Calculated properties

crystal, symmetry, system, theory, result, observed
keatite (SiO2), P43212, -, HSE06+BSE, lowest direct exciton binding energy 1.277 eV; RI at 589 nm (incl. excitons) 1.554, "SiO2 (quartz, P3121): refractive index = 1.55 (average index); SiO2 (α-quartz, P3121): exciton binding energy = 0.6 eV (single crystal, approximate, absorption edge minus first exciton peak)"
C4H5N3O2, P1, +2% uniaxial strain along [010], HSE06+BSE, lowest direct exciton binding energy 2.759 eV; spectral position of the lowest-energy bright exciton 2.266 eV, -
CS2, #136, external pressure of 2 GPa, G0W0+BSE, lowest direct exciton binding energy 1.603 eV; spectral position of the lowest-energy bright exciton 3.449 eV; RI at 589 nm (incl. excitons) 2.062, -
C4H4O2, #4, external pressure of 1.5 GPa, HSE06+BSE, lowest direct exciton binding energy 2.467 eV; spectral position of the lowest-energy bright exciton 3.823 eV, -